Simulation summary

crystal & space group & method & result \\
\hline
filled skutterudite Ru4BaP12 & - & r2SCAN meta-GGA & reflectance (λ = 450 nm) 43 %; reflectance (λ = 550 nm) 39 %; reflectance (λ = 633 nm) 34 %; reflectance (λ = 650 nm) 33 % \\
Co4Ta4Si7 & I4/mmm & r2SCAN meta-GGA & closest Co–Si contact distance 2.28 angstrom; closest Si–Si contact distance 2.35 angstrom; closest Ta–Si contact distance 2.62 angstrom \\